LDA on r²SCAN+rVV10 geometries predicts that a short-circuited thin-film capacitor of (001)-oriented P4mm BaTiO3 contacted by the RuO2 planes of two SrRuO3(001) electrodes (17 cation planes thick, ending in BaO, cubic perovskite SrRuO3 strained to fit the film, abrupt single-domain model, with La in place of all the outermost cations at its top interface, polarized away from the top interface, reached by spontaneous reversal from the opposite polarity) (remark: not checked against measurements; sensitive to spin; a band edge is near the Fermi level in r2SCAN+rVV10, so carriers may spill into the film; sensitive to spin in the reference capacitor) has a shift of the top interface's electron barrier from the stoichiometric interface's (with the stoichiometric capacitor polarized the opposite way) of 0.11 eV. DFT (PBEsol) gives the band of the symmetric Si-C stretch of CH3 bonded to Si (mixed with the symmetric Si-O stretch of O bonded to two Si; the lower in wavenumber of 2 such; one mode per cell) at the reacting site after the step O-H* + SiMe3(NMe2) → O-SiMe3* + HNMe2 on Si0.5Ge0.5(100) with OH on the Si atom and H on the Ge atom of every dimer, alternating sides along the row (1.2 nm² supercell) (remark: one random arrangement of the alloy; the product may have lower forms) an average length of the bonds undergoing the stretching vibration of 1.870 angstrom.